Computed values

With rev-vdW-DF2//r2SCAN+rVV10, we obtain for initially bare a-Al<sub>2</sub>O<sub>3</sub> with 0.9 HF adsorbed per nm² (1.11 nm² cell) (remark: a rebuilt layer, which a real surface needn't reach; one patch of a glass that a learned potential made) a surface-modification-induced change in vacuum level relative to the electrostatic potential at the slab center of 0.22 eV.

Calculations on a B interstitial (B<sub>i</sub>) in TiC (Fm-3m) (most stable site, B next to 4 C and 4 Ti, B taken from B2H6 with release of H2) with r²SCAN (remark: not checked against measurements) yield a dissolution energy neglecting zero-point vibrations of 2.08 eV and a zero-point-corrected energy of solution ΔE<sub>sol</sub> of 1.77 eV.

Calculations on CH2NH adsorbed on Rh(111) with rev-vdW-DF2 (remark: this method missed its lab check) yield an adsorption energy E<sub>ads</sub> (negative = bound) of -1.72 eV and a formation energy taking CH<sub>4</sub>(g), NH<sub>3</sub>(g) and H<sub>2</sub>(g) as reference states of 0.69 eV.

With rev-vdW-DF2, we obtain for the loss of one O atom from adsorbed MoO<sub>2</sub>Cl to the Mo(321) surface, leaving MoOCl* and O* (remark: this method missed its lab check) an E<sub>TS</sub> − E<sub>IS</sub>, with the adsorbed reactant as initial state of 0.44 eV.

Calculations on the gas-phase dissociative electron attachment e⁻ + AlMe3(NH3) → AlMe2(NH3)⁻ + CH3 with ωB97M-V//ωB97X-D3(BJ) (remark: not checked against measurements) yield a thermochemical threshold E<sub>th</sub>(0 K) of 3.47 eV.

With transition-state theory on CCSD(T)//PBE0-D3(BJ), we obtain for the gas-phase reaction TaBr5 + HF → TaFBr4 + HBr (remark: not checked against measurements; the reactants first form a complex; the barrier from the reactants' complex may be much higher) a log10 of the pseudo-first-order rate constant in s⁻¹ at 100 Pa of co-reactant and 200 °C of 2.2, a log10 of the pseudo-first-order rate constant in s⁻¹ at 100 Pa of co-reactant and 300 °C of 2.3 and a log10 of the pseudo-first-order rate constant in s⁻¹ at 100 Pa of co-reactant and 400 °C of 2.4.

With r²SCAN, we obtain for diffusion of the Si vacancy along the coincidence interface of B20 CoSi(001) with Ti-terminated TiN(111) (matched at 6:15 surface cells, rotated by 0°, TiN strained by 1.5% and -2.4%) (remark: this method missed its lab check; an idealized interface; the host has moments that may be an artifact; not relaxed in its magnetic state; the interface was relaxed in a higher electronic state) a defect formation energy at the boundary minus that of the same defect in bulk CoSi of -0.91 eV.

Calculations on benzaldehyde adsorbed on hydroxylated anatase TiO2(001), with 4.7 terminal OH per nm² (coverage 0.78 per nm², intact) with r2SCAN+rVV10 (remark: not checked against measurements; the real surface's reconstruction is left out) yield an adsorption energy (negative if bound) of -0.96 eV.

Calculations on the gas-phase reaction WO2Cl2 + SiH4 → WO2HCl + SiH3Cl with r2SCAN-D4//PBE0-D3(BJ) (remark: not checked against measurements) yield an enthalpy of activation, ΔH‡, at T = 298 K for a single step, with separated reactants as the zero of enthalpy of 102.3 kJ mol⁻¹.

Calculations on the elementary step CNH<sub>2</sub>* → CNH* + H* at the Si/Ti-terminated (0001) surface of Ti<sub>5</sub>Si<sub>3</sub> with optB88-vdW//rev-vdW-DF2 (remark: not checked against measurements; the program warned about an electronic state) yield a reaction energy at infinite separation of the adsorbed species of -1.40 eV.

Calculations on C on O's site in free-standing monolayer BiOCl with r2SCAN+rVV10 (remark: one charge is never the lowest in HSE06 (negative U); such values missed their lab check) yield a charge-state transition level (1−/0) referenced to the VBM of 1.31 eV, a charge-state transition level (1−/0) under the CBM of 1.89 eV, an ε(0/-1) vs. vacuum of -6.41 eV, a charge-state transition level (2−/1−) referenced to the VBM of 1.49 eV, a charge-state transition level (2−/1−) under the CBM of 1.70 eV and an ε(-1/-2) vs. vacuum of -6.22 eV.

In experiments on Ge (Fd-3m), the defect level above the valence band is 0.028 eV (for Ti, single acceptor 0/-, substitutional, corrected for Poole-Frenkel effect, DLTS). With r²SCAN, we obtain for a substitutional Ti atom (Ti<sub>Ge</sub>) in Ge-I (net spin 0 μB at charge 0 and 1 μB at charge -1) (remark: this method missed its lab check) a charge-state transition level (1−/0) referenced to the VBM of 0.36 eV and a charge-state transition level (1−/0) under the CBM of 0.08 eV.